Simulation summary

## reaction MoI4(g) + SiH4(g) → Mo(SiH3)I3(g) + HI(g)
transition-state theory with Eckart tunneling on PBE0-D3(BJ)//ωB97X-D3(BJ) results
remark: not checked against measurements
log10(k∞/cm³ molecule⁻¹ s⁻¹) at 100 °C: -28.3
log10(k∞/cm³ molecule⁻¹ s⁻¹) at 200 °C: -24.8
log10(k∞/cm³ molecule⁻¹ s⁻¹) at 300 °C: -22.4
log10(k∞/cm³ molecule⁻¹ s⁻¹) at 400 °C: -20.8

## Ru(0001) (clean surface), ordered monolayer of the amine C12H27N (R-NH2 → RNH2*, R = dodecyl), molecules packed at 5.29 per nm², 1 to a cell
rev-vdW-DF2 results
remark: this kind of calculation missed its lab check; such tilts were far too large
tail tilt angle θ from the surface normal: 4 °

## C(110) surface (space group Fd-3m, No. 227), slab thickness 18.9 Å, relaxed 1×1 surface cell, interlayer spacing at the cut 1.26 Å
DFT-r2SCAN results
vacuum work function: 5.42 eV
experiment: C (diamond, Fd-3m): work function 4.8 eV (p-type)

## interstitial F in a stack of amorphous SiO2 between TiN(001) electrodes with 1.7 more O per nm², 2.0 Å from the electrode's outer plane at interface 1, 8.6×10¹³ per cm²
DFT-HSE06 results
remark: one site in one model
electrons donated by the defect to the electrode (Bader): -0.73
net atomic charge of F from Bader analysis: -0.85 e

## bare (110) face of tungsten, Si2Cl6 adsorbed on a full inhibitor layer of aniline (bound by aniline → C6H6N* + ½ H2; 2.0 per nm²), 10 Pa gas pressure, 1.48 nm² cell
transition-state theory on optB88-vdW//r²SCAN+rVV10 results
remark: not checked against measurements; with estimated vibrations
lg θeq for molecular adsorption at 400 °C, with no reactions considered: 0.0

## CF2 on Si(110) terminated by one H atom per surface Si atom, coverage 0.80 × 10¹⁴ cm⁻², molecular state
r²SCAN+rVV10 results
remark: at best metastable, as a reacted form is lower in r2SCAN+rVV10; a bond of the surface opens
deformation energy of the surface: 2.75 eV
adsorbate preparation energy: 0.06 eV
ΔE_int of the deformed adsorbate and slab: -3.09 eV
nonlocal dispersion contribution to the adsorption energy: -0.09 eV
ΔZPE_ads: 0.08 eV
maximum harmonic frequency of the adsorbate: 1275 cm^-1

## elementary step *MoCl2 → *MoCl + *Cl on tetragonal-phase MoSi2(110) with mixed Mo/Si termination
RPBE//rev-vdW-DF2 results
remark: this method puts whole depositions too far uphill
ΔrE for separately adsorbed species: 0.34 eV

## gas-phase ion-pair formation e⁻ + RhCp(py) → RhCp⁻ + pyridine⁺ + e⁻, py: pyridine
PBE0-D3(BJ)//ωB97X-D3(BJ) results
remark: not checked against measurements
thermochemical threshold Eth(0 K): 10.35 eV

## tetragonal (P42/nmc) HfO2:In with In at a cation-site fraction of 6.25% and compensating V_O at an O-site fraction of 1.56%, epitaxially strained to the (111) plane of the polar phase at -2% biaxial strain, in its own lowest-energy orientation, single Hf30In2O63 SQS
r²SCAN+rVV10 results
remark: not checked against measurements; the tetragonal cell is distorted, and is tetragonal only on average
pseudocubic short-axis length: 5.110 Å
intermediate axis length of the pseudocubic unit cell: 5.113 Å
longest edge of the pseudocubic cell: 5.247 Å

## loss of one H atom from adsorbed CH3C(CH2)CH2 to the Al/Ni-terminated NiAl(110) surface, leaving CH3C(CH)CH2* and H*
harmonic transition-state theory on optB88-vdW//rev-vdW-DF2 results
remark: the same calculation in rev-vdW-DF2 missed its lab check on barriers
log10 of the forward rate coefficient in s⁻¹ at 200 °C: 3.5
log10 of the forward rate coefficient in s⁻¹ at 300 °C: 5.0
log10 of the forward rate coefficient in s⁻¹ at 400 °C: 6.1
log10 of the reverse rate constant in s⁻¹ at 300 °C, per site at unit coverages: 6.8

## breaking of the silicon–silicon bond in Si(SiH3)(OH)2-SiH3 (a molecular model of silicon) by the F⁻ anion with the NH4⁺ cation in water, 3 more waters included explicitly, 1 mol dm⁻³ etchant with its components already associated, proceeds associatively
ωB97M-V/SMD//B3LYP-D4 results
remark: this method missed its lab check
effective activation Gibbs energy at 25 °C (maximum rise above the lowest preceding minimum, reactants included): 40.4 kJ/mol
log10 of the reaction rate per bond in 1/s from the Eyring equation at 25 °C with the preassociated etchant complex at 1 M: 5.7

## methylated amorphous SiO2 (a model of SiOCH), with 2.8 Si-CH3 and 1.4 OH per nm², reaction O-H* + HfCp(NMe2)3 → O-Hf(C5H5)(NMe2)2* + HNMe2 (HfCp(NMe2)3 = (cyclopentadienyl)tris(dimethylamido)hafnium), 1.45 nm² cell
HSE06-D3(BJ)//r²SCAN+rVV10 results
remark: not checked against measurements; one patch of a glass that a learned potential made; the slab may have a lower form
reaction energy from the separated reactants to the adsorbed products: -2.17 eV
energy of the separated products relative to the separated reactants: -1.67 eV
energy required to desorb the gaseous product: 0.50 eV

## Σ9 (114)[1-10] symmetric tilt grain boundary in bcc Nb
DFT-r2SCAN results
remark: a lower structure may exist
min. Nb-Nb interatomic distance, d_min: 2.48 Å

## 4H-SiC, (O_i–C_Si) defect complex, 4H polytype, charge 0, C1 symmetry, local vibrational mode: the 4th highest of 6, mostly of atoms other than the defect's O and C, in a phonon gap
DFT-r2SCAN results
remark: its lab check passed, but had no case like this
¹²C→¹³C isotope shift of the harmonic frequency for the defect's C atom: -2.5 cm^-1

## amorphous In-Ga-Zn oxide (In:Ga:Zn = 10:1:1), O atom (neighbours Ga at 1.91 Å (which has 4 O), In at 2.12 Å (5 O), In at 2.19 Å (5 O); H at 2.20 Å; 2.2 Å from the defect) at interstitial H (charge 0; as H on metal; nearest metals Zn at 1.7 Å, In at 2.2 Å, In at 2.8 Å, In at 3.0 Å and Ga at 3.2 Å)
DFT-r2SCAN results
remark: a learned potential made the glass; the structure isn't a minimum in HSE06; this form is never the stable one in HSE06
oxygen-17 isotropic hyperfine coupling (HFC): -53.0 MHz
principal ¹⁷O hyperfine coupling constant of smallest magnitude: -27.0 MHz
¹⁷O hyperfine principal value (intermediate in magnitude): -28.0 MHz
largest-magnitude principal component of the oxygen-17 hyperfine interaction: -103 MHz

## monoclinic (P21/c) HfO2 with Be on 9.38% of the cation sites and compensating vacancies on 4.69% of the O sites, stress-free, one quasi-random Hf29Be3O61 cell
HSE06 on r²SCAN+rVV10 geometries results
remark: not checked against measurements; the polar phase is strongly distorted; a more distorted form of the stress-free polar phase is lower
highest occupied level relative to that of the polar Pca2_1 phase, aligned at the anions: 0.06 eV
conduction band minimum relative to that of the polar Pca21 phase (aligned at the anions): -0.45 eV

## non-crystalline In–Ga–Zn oxide with [In]:[Ga]:[Zn] = 2:1:2, In atom (bonded to 6 O; 2.77 Å from the defect) at interstitial H (charge +1; as a hydroxyl; nearest metals In at 2.6 Å, Zn at 2.7 Å, In at 2.7 Å, In at 2.7 Å and In at 2.8 Å)
DFT-r2SCAN results
remark: not checked against measurements; a learned potential made the glass; without the cell's charged background, about 0.2 eV higher per unit of positive charge; with the core hole its sign may differ
In 1s BE shift (initial state only) vs. mean In BE of the defect-free film: -0.14 eV
In 1s binding energy shift in the initial-state approximation, relative to the same atom without the defect: 0.02 eV

## wurtzite GaN with Sc on 16.7% of the cation sites, with the dopants confined to every second basal plane, stress-free, Ga40Sc8N48 cell
r²SCAN+rVV10 results
V per cation: 23.56 Å³
c/a axial ratio: 1.609
average internal parameter u: 0.3799

## hydroxylated wurtzite ZnO(0001) with 5.6 nm⁻² bridging OH, dosed to an adsorbed HCl coverage of 3.7 nm⁻², 1.08 nm² supercell
r²SCAN+rVV10 results
remark: a rebuilt layer, which a real surface needn't reach; the polar slab has an unscreened field
vacuum level shift relative to the unmodified surface, referenced to the electrostatic potential deep in the slab: 2.34 eV

## InGaZnO4 (amorphous, low density, 5.24 g/cm³), O atom (bonded to 3 Zn; 2.96 Å from the defect) at an O vacancy holding one H (charge +1; as H on metal; the missing O was bonded to 1 In, 1 Ga and 1 Zn; nearest metals Zn at 1.8 Å, In at 2.0 Å, Ga at 2.8 Å, Zn at 3.0 Å and Zn at 3.3 Å)
DFT-r2SCAN results
remark: such values missed their lab check; a learned potential made the glass; the structure isn't a minimum in HSE06; the sign means little, as η is near 1
¹⁷O quadrupolar coupling constant C_Q: -3.16 MHz
quadrupolar asymmetry parameter ηQ: 0.99

## Ta((CH3)3CNH)N adsorbed on N-terminated ε-TaN(10-11)
optB88-vdW//rev-vdW-DF2 results
remark: the same calculation in rev-vdW-DF2 missed its lab check
formation energy (reference phases: Ta(s), CH4(g), NH3(g), H2(g)): -0.09 eV

## InP(100)-(2×2), ending in P dimers with one H each, etch step *PH + HBr(g) → Br (on 2 In) + *PH-H (HBr splitting its H-Br bond), 1.39 nm² supercell
transition-state theory on rev-vdW-DF2//r²SCAN+rVV10 results
remark: not checked against measurements
common logarithm of the reaction frequency per free site in s⁻¹ at 25 °C, gas supplied at 1 Torr: 1.8
common logarithm of the reaction frequency per free site in s⁻¹ at 250 °C, gas supplied at 1 Torr: 2.2
common logarithm of the reaction frequency per free site in s⁻¹ at 600 °C, gas supplied at 1 Torr: 2.6
log10 of the rate constant (s⁻¹) from the adsorbed state at 25 °C: 4.7
log10 of the rate constant (s⁻¹) from the adsorbed state at 250 °C: 8.1
log10 of the rate constant (s⁻¹) from the adsorbed state at 600 °C: 10.0

## non-crystalline In–Ga–Zn oxide with [In]:[Ga]:[Zn] = 2:1:1, In atom (neighbours O at 2.17, 2.20, 2.21, 2.28 and 2.32 Å; H at 1.79 Å; nearest metal Zn at 2.93 Å; 1.79 Å from the defect) at interstitial H (charge -1; as H on metal; nearest metals In at 1.8 Å, Zn at 2.0 Å, In at 2.8 Å, In at 2.9 Å and Ga at 2.9 Å)
HSE06 on r²SCAN geometries results
remark: such values missed their lab check, which had only other elements; a learned potential made the glass; usually not the lowest form at this charge
C_Q(¹¹⁵In): -257 MHz
quadrupolar asymmetry parameter ηQ: 0.61

## Mo(110)-(2×1) with 0.5 ML of O in threefold hollow sites, N atom (bonded to 2 C and Hf, and to Mo of the surface; one of 2 alike) of intact adsorbed HfCp(NMe2)3, surface coverage 0.89 nm⁻²
r²SCAN on r²SCAN+rVV10 geometries results
remark: at best metastable, as a reacted form is lower
net Bader charge of the nitrogen atom in the ground state: -1.23 e
Bader charge on N in the core-hole state, including the charge of the hole: -1.19 e
increase in the adsorbate's Bader electron population with the core hole (an overestimate of the charge transfer): 0.49
max–min spread in initial-state N 1s chemical shifts among like atoms: 0.23 eV